compound; symmetry; system; theory; substitution energy E_sub [eV]
ZrSnPt₃Se₁₀; P3m1, no. 156; substitutional As impurity at the Se site (AsSe) (site 7 of 10), substitution level 1/30; r2SCAN+D3(BJ); 0.5
BaC₂; C2/c, no. 15; substitutional Sr impurity at the Ba site (SrBa), substitution level 1/8; GGA-PBEsol; -0.1
SnTiO₃; P1̄, no. 2; substitutional Ga impurity at the Sn site (GaSn), substitution level 1/6; HSE; 0.5
chalcopyrite AgGaSe₂; -; substitutional Mo impurity at the Ga site (MoGa), substitution level 1/10; GGA-PBEsol; 2.4